Simulation summary

TaS₂H (R3m, rhombohedral); SCAN; calculated smallest direct gap: 2.556 eV